Simulation summary

| Crystal | Space group | Case | Method | Result |
|---|---|---|---|---|
| BiSr4O7 | P21 | - | r2SCAN+rVV10 | density 5.82 g/cm³; energy above competing phases 49 meV/atom; cohesive energy 4.90 eV/atom |
| Cs2Ag3Cu3Ge8Si6S24 | R3 | - | r2SCAN+rVV10 | volume 22 Å³ per atom |
| Ga3Mo2Li | P4132 | - | r2SCAN meta-GGA | net moment 0.0 μB per atom |
| Bi2GeI2 | R-3m | - | HSE06+D3 | calculated band gap 0.4 eV |
| Ni2ZrHf2 | C2/m | (1 0 -1) face, nonmagnetic calculation | r2SCAN meta-GGA | surface energy 1.9 J/m² |
| ordered AlSb0.5As0.5 | P-4m2 | H at an interstitial site | r2SCAN+rVV10, against HSE06's band edges | defect's donor level, below the conduction-band bottom 1.17 eV; defect's acceptor level, above the valence-band top 0.51 eV; defect's deepest level, from the nearer band edge 0.51 eV; formation energy of interstitial H⁺ at the valence-band top 1.37 eV |
| Ir3NiSi4 | Pm | - | r2SCAN meta-GGA | net moment 0.0 μB per atom |
| Rb2CuSbSe4 | I-4 | - | HSE06 hybrid DFT | calculated least direct gap 1.52 eV; calculated band gap with spin-orbit coupling 1.51 eV; density 4.32 g/cm³; energy above competing phases 9 meV/atom |